Calculated properties

formula; space group; theory; result; observed
LaTaSbO; P4/nmm; PBEsol+SOC; density of states within about 0.2 eV of the Fermi energy 0.574 states/eV per atom; -
post-perovskite MgGeO3; Cmcm; r²SCAN+D3(BJ); "frequency of the lowest Γ-point optical mode (negative values denote imaginary frequencies) 128.8 cm⁻¹; ⟨ε∞⟩ 3.632; direction-averaged n(0) 1.906"; MgGeO3 (phase not stated): refractive index = 1.741 (at 589 nm, least principal value)